DFT results

GGA-PBEsol run on WRe7 (Pmmm), +1.5% uniaxial strain along [100] finished: cell volume per atom = 14.9 Å3/atom
GFN1-xTB (tight binding) run on orthorhombic Ga3Al3NAs5 (Pmm2), biaxial ε_∥ = -0.8%, (001) plane finished: cell volume per atom = 20.5 Å3/atom